Formula  Symmetry  Case  Functional  Remark  Local spin population from Voronoi analysis [electrons]
A-La<sub>2</sub>O<sub>3</sub>  -  Al on the La site complexed with Y on the La site, charge -1, spin 1/2, about Cs symmetry, nucleus: La with 7 O at 2.34 to 2.74 Å, 3.98 Å from the atom with the most spin, mean of 2 alike  r²SCAN on HSE06 geometries  -  0.007
3C-SiC  F-43m  Pt on Si's site, 3C polytype, charge 0, spin 1, about Cs symmetry, nucleus: C with 3 Si at 1.84 to 1.88 Å and 1 Pt at 2.05 Å, 2.05 Å from the atom with the most spin  r²SCAN on HSE06 geometries  the ground state is unsure  0.207